{"formula": "atomic Ni adlayer on Al/Ni-terminated NiAl(110)", "case": "0.94 nm² cell", "xc": "optB88-vdW//rev-vdW-DF2", "remark": "not checked against measurements; lies above a mixture of thinner and denser layers in rev-vdW-DF2; the program warned about an electronic state", "mean formation energy per adsorbate at 10.7 per nm², against Ni(s) [eV]": 0.39, "mean formation energy per adsorbate at 14.9 per nm², against Ni(s) [eV]": 0.25}
{"formula": "adlayer of MoCp on Si-terminated Mo3Si(110)", "case": "2.03 nm² cell", "xc": "RPBE//rev-vdW-DF2", "remark": "not checked against measurements", "adsorbate formation energy averaged over the layer, 0.5 nm⁻², with chemical potentials set by Mo(s), CH4(g) and H2(g) [eV]": 5.48, "adsorbate formation energy averaged over the layer, 1.0 nm⁻², with chemical potentials set by Mo(s), CH4(g) and H2(g) [eV]": 5.54, "adsorbate formation energy averaged over the layer, 1.5 nm⁻², with chemical potentials set by Mo(s), CH4(g) and H2(g) [eV]": 5.59, "adsorbate formation energy averaged over the layer, 2.0 nm⁻², with chemical potentials set by Mo(s), CH4(g) and H2(g) [eV]": 5.60, "adsorbate formation energy averaged over the layer, 3.0 nm⁻², with chemical potentials set by Mo(s), CH4(g) and H2(g) [eV]": 6.07, "adsorbate formation energy averaged over the layer, 3.4 nm⁻², with chemical potentials set by Mo(s), CH4(g) and H2(g) [eV]": 6.33}
{"formula": "SiH adlayer on the Si-terminated CoSi2 (111) facet", "case": "1.12 nm² cell", "xc": "optB88-vdW//rev-vdW-DF2", "remark": "not checked against measurements", "mean formation energy per adsorbate at 10.8 per nm², against SiH4(g) and H2(g) [eV]": -0.37, "mean formation energy per adsorbate at 13.5 per nm², against SiH4(g) and H2(g) [eV]": -0.08}
{"formula": "CN adlayer on the Al-terminated θ-CuAl2(001) surface", "case": "1.46 nm² cell", "xc": "rev-vdW-DF2", "remark": "not checked against measurements; the surface itself rearranges; lies above a mixture of thinner and denser layers in rev-vdW-DF2", "Ē_f per adsorbate (θ = 5.5 nm⁻², zero of energy: CH4(g), NH3(g), H2(g)) [eV]": 2.28, "Ē_f per adsorbate (θ = 8.2 nm⁻², zero of energy: CH4(g), NH3(g), H2(g)) [eV]": 2.40}
{"formula": "an adlayer of acac on Al/Rh-terminated RhAl(110)", "case": "1.01 nm² cell, acac: acetylacetonate", "xc": "r2SCAN+rVV10//rev-vdW-DF2", "remark": "not checked against measurements", "Ē_f per adsorbate (θ = 1.0 nm⁻², zero of energy: CH4(g), H2O(g), H2(g)) [eV]": 4.87, "Ē_f per adsorbate (θ = 2.0 nm⁻², zero of energy: CH4(g), H2O(g), H2(g)) [eV]": 4.70, "Ē_f per adsorbate (θ = 3.0 nm⁻², zero of energy: CH4(g), H2O(g), H2(g)) [eV]": 4.78, "Ē_f per adsorbate (θ = 4.0 nm⁻², zero of energy: CH4(g), H2O(g), H2(g)) [eV]": 5.03}
{"formula": "adsorbed SiF on the Ni/Si-terminated (111) surface of NiSi", "case": "1.16 nm² cell", "xc": "r2SCAN+rVV10//rev-vdW-DF2", "remark": "not checked against measurements; lies above a mixture of thinner and denser layers in rev-vdW-DF2", "Ē_f per adsorbate (θ = 5.2 nm⁻², zero of energy: HF(g), SiH4(g), H2(g)) [eV]": -1.69}
{"formula": "adsorbate layer of CH3O on Si-terminated RhSi(011) with the MnP structure (axes c > a > b)", "case": "1.58 nm² cell", "xc": "optB88-vdW//rev-vdW-DF2", "remark": "not checked against measurements; the surface itself rearranges; may be far too high, as forms that rebuild the surface were set aside", "Ē_f per adsorbate (θ = 10.7 nm⁻², zero of energy: CH4(g), H2O(g), H2(g)) [eV]": 0.40, "Ē_f per adsorbate (θ = 11.4 nm⁻², zero of energy: CH4(g), H2O(g), H2(g)) [eV]": 0.46, "Ē_f per adsorbate (θ = 12.0 nm⁻², zero of energy: CH4(g), H2O(g), H2(g)) [eV]": 0.71}
{"formula": "atomic Ta adlayer on N-terminated ε-TaN(10-11)", "case": "1.12 nm² cell", "xc": "r2SCAN+rVV10//rev-vdW-DF2", "remark": "not checked against measurements", "mean formation energy per adsorbate at 0.9 per nm², against Ta(s) [eV]": 1.78, "mean formation energy per adsorbate at 14.3 per nm², against Ta(s) [eV]": 0.50}
{"formula": "adsorbed CHC on the Ni-terminated (100) surface of δ-Ni2Si (axis setting b < a < c)", "case": "1.05 nm² cell", "xc": "RPBE//rev-vdW-DF2", "remark": "not checked against measurements", "mean formation energy per adsorbate at 6.7 per nm², against CH4(g) and H2(g) [eV]": 4.21, "mean formation energy per adsorbate at 7.6 per nm², against CH4(g) and H2(g) [eV]": 4.28}
{"formula": "adlayer of atomic Mo on Mo/Si-terminated tetragonal MoSi2(110)", "case": "1.25 nm² cell", "xc": "rev-vdW-DF2", "remark": "not checked against measurements; lies above a mixture of thinner and denser layers in rev-vdW-DF2", "mean formation energy per adsorbate at 3.2 per nm², against Mo(s) [eV]": 1.28, "mean formation energy per adsorbate at 5.6 per nm², against Mo(s) [eV]": 1.18, "mean formation energy per adsorbate at 7.2 per nm², against Mo(s) [eV]": 1.06, "mean formation energy per adsorbate at 8.8 per nm², against Mo(s) [eV]": 1.02, "mean formation energy per adsorbate at 11.2 per nm², against Mo(s) [eV]": 0.88, "mean formation energy per adsorbate at 12.8 per nm², against Mo(s) [eV]": 0.81}
{"formula": "adlayer of CoCp on Co/Si-terminated CoSi(100)", "case": "1.17 nm² cell", "xc": "rev-vdW-DF2", "remark": "not checked against measurements; a forced packing, past saturation", "adsorbate formation energy averaged over the layer, 5.1 nm⁻², with chemical potentials set by Co(s), CH4(g) and H2(g) [eV]": 5.87}
{"formula": "Si-terminated TaSi2(10-12) with an adlayer of Br atoms", "case": "1.53 nm² cell", "xc": "r2SCAN+rVV10//rev-vdW-DF2", "remark": "not checked against measurements", "integral formation energy per adsorbate at 0.7 nm⁻², referred to gaseous Br2 [eV]": -2.11, "integral formation energy per adsorbate at 2.6 nm⁻², referred to gaseous Br2 [eV]": -2.13, "integral formation energy per adsorbate at 3.9 nm⁻², referred to gaseous Br2 [eV]": -2.10, "integral formation energy per adsorbate at 5.2 nm⁻², referred to gaseous Br2 [eV]": -2.07, "integral formation energy per adsorbate at 6.5 nm⁻², referred to gaseous Br2 [eV]": -1.97}
{"formula": "SiH adlayer on the Si-terminated NbSi2 (10-12) facet", "case": "1.53 nm² cell", "xc": "optB88-vdW//rev-vdW-DF2", "remark": "not checked against measurements; the surface itself rearranges", "mean formation energy per adsorbate at 11.7 per nm², against SiH4(g) and H2(g) [eV]": -0.22, "mean formation energy per adsorbate at 13.7 per nm², against SiH4(g) and H2(g) [eV]": -0.08, "mean formation energy per adsorbate at 14.3 per nm², against SiH4(g) and H2(g) [eV]": -0.02}
{"formula": "an adlayer of atomic O on Co(0001)", "case": "0.85 nm² cell", "xc": "optB88-vdW//rev-vdW-DF2", "remark": "not checked against measurements", "integral formation energy per adsorbate at 1.2 nm⁻², referred to gaseous O2 [eV]": -2.79, "integral formation energy per adsorbate at 4.7 nm⁻², referred to gaseous O2 [eV]": -2.80, "integral formation energy per adsorbate at 7.1 nm⁻², referred to gaseous O2 [eV]": -2.59, "integral formation energy per adsorbate at 9.4 nm⁻², referred to gaseous O2 [eV]": -2.44, "integral formation energy per adsorbate at 11.8 nm⁻², referred to gaseous O2 [eV]": -2.30, "integral formation energy per adsorbate at 14.1 nm⁻², referred to gaseous O2 [eV]": -2.14}
{"formula": "C2H5 adlayer on the Al-terminated Al3Ti (110) facet", "case": "1.4 nm² cell", "xc": "optB88-vdW//rev-vdW-DF2", "remark": "not checked against measurements; the surface itself rearranges; may be far too high, as forms that rebuild the surface were set aside", "mean formation energy per adsorbate at 8.6 per nm², against CH4(g) and H2(g) [eV]": 1.51}
{"formula": "O adlayer on the Rh(111) surface", "case": "1.01 nm² cell", "xc": "rev-vdW-DF2", "integral formation energy per adsorbate at 13.9 nm⁻², referred to gaseous O2 [eV]": -1.53, "integral formation energy per adsorbate at 15.9 nm⁻², referred to gaseous O2 [eV]": -1.40}